## AgIn5S8 in F-43m
r2SCAN+rVV10 results
magnetization M: 0.0 μB per atom

## MnCN2 in R-3m, #166
r2SCAN results
magnetization M: 0.0 μB per atom

## InLi3Cs2O4 in Ibam, #72
r2SCAN results
magnetization M: 0.0 μB per atom

## Ca5Si2N6 in C2/m, #12
r2SCAN results
magnetization M: 0.0 μB per atom

## Zn2Ir2B in Amm2, #38
r2SCAN results
magnetization M: 0.0 μB per atom

## PbPd2La2 in P4/mbm, #127
r2SCAN results
magnetization M: 0.0 μB per atom

## AlCaLi3Te2Se2 in Pnma, #62
r2SCAN+rVV10 results
magnetization M: 0.0 μB per atom

## IrCa3O in Pm-3m, #221
r2SCAN results
magnetization M: 0.0 μB per atom